alpha-cristobalite SiO$_{2}$ (101) surface carrying 4.9 × 10¹⁴ single silanols/cm², band of the O-H stretch of hydrogen-bonded OH bonded to Si (the higher in wavenumber of 2 such; one mode per cell) at the reacting site after the step O-H* + Hf(MeCp)2Me(OMe) → O-Hf(MeCp)2(OMe)* + CH4, 1.6 nm² cell
functional: PBEsol
remark: not checked against measurements; the product may have lower forms
IR intensity per cell with the field normal to the surface: 550 km/mol

Si(100)-(2×1), with one OH and one H on each dimer, and every OH on the same side of the row, band of the antisymmetric deformation of CH3 bonded to N (mixed with the antisymmetric deformation of CH3 bonded to C; the lower in wavenumber of 2 such; 3 modes per cell) at the reacting site after the step O-H* + Hf(NEtMe)4 → O-Hf(NEtMe)3* + HNEtMe, 1.2 nm² cell
functional: rev-vdW-DF2
remark: not checked against measurements; the product may have lower forms
IR intensity per cell with the field normal to the surface: 5.1 km/mol

β-Si$_{3}$N$_{4}$(0001) with surface densities of 6.0 nm⁻² for NH$_{2}$ and 6.0 nm⁻² for NH, band of the N-H stretch of hydrogen-bonded NH2 bonded to two Si (the lower in wavenumber of 2 such; one mode per cell) at the reacting site before the step N-MoF5* + NH3 → N-MoF4(NH2)* + HF (earlier: MoF6 binds at N-H and loses F as HF; one surface proton had also moved), 1.5 nm² cell
functional: rev-vdW-DF2
remark: not checked against measurements
IR intensity per cell with the field normal to the surface: 4.1 km/mol

(111)-oriented Ge with H surface termination, band of the rock of AsH2 bonded to Ge (one mode per cell) at the reacting site after the step AsH3(g) + H* → AsH2* + H2(g) (at a surface Ge atom), 1.2 nm² cell
functional: PBEsol
remark: not checked against measurements; the product may have lower forms
IR intensity per cell with the field normal to the surface: 0.0 km/mol

OH-covered monoclinic HfO$_{2}$($\bar{1}$11) (2.3 terminal OH nm⁻², 2.3 bridging OH nm⁻²), band of the skeletal bend at Si bonded to two C, N and O (mixed with the Hf-O stretch of O bonded to Hf and Si; the higher in wavenumber of 2 such; one mode per cell) at the reacting site after the step O-H* + SiMe2(NMe2)2 → O-SiMe2(NMe2)* + HNMe2, 1.3 nm² cell
functional: PBEsol
remark: not checked against measurements; the product may have lower forms; less sure, as it couples to atoms that were held
IR intensity per cell with the field normal to the surface: 26 km/mol

otherwise H-passivated (0001) surface of 4H-SiC, band of the Si-H stretch of SiH bonded to three C (one mode per cell) at the reacting site before the step Cl* + H* → HCl(g) (at two neighbouring top atoms (Si-Cl and Si-H)), 1.0 nm² cell
functional: PBEsol
remark: not checked against measurements; rough, from few k-points
per-cell infrared absorption intensity summed over x and y in the surface plane: 0.1 km/mol

hydroxyl-covered (0001) face of alpha-Al$_{2}$O$_{3}$ with 15.3 bridged OH groups/nm², band of the symmetric C-H stretch of CH3 bonded to Si (3 modes per cell) at the reacting site after the step O-H* + SiMe3(NMe2) → O-SiMe3* + HNMe2, 1.4 nm² cell
functional: r2SCAN+rVV10
remark: not checked against measurements; the product may have lower forms
IR intensity per cell with the field normal to the surface: 11 km/mol

fluorinated monoclinic ZrO2(-111), with 18.0 F per nm², band of the Zr-F stretch of F bonded to two Zr (mixed with the antisymmetric Zr-F stretch of F bonded to three Zr; skeletal bend at Zr bonded to five F and three O; 6 modes per cell), 1.3 nm² cell
functional: rev-vdW-DF2
remark: not checked against measurements; less sure, as it couples to atoms that were held
IR intensity per cell with the field normal to the surface: 57 km/mol